Calculated properties

formula & symmetry & case & functional & calculated largest gap near E_F [eV] & calculated gap between the highest occupied and lowest unoccupied levels [eV] \\
\hline
InAl7P2As6 & R3m & Si substituting for P (next to 3 Al and 1 In), 1 in 6 & r²SCAN & 1.511 & 0.000 \\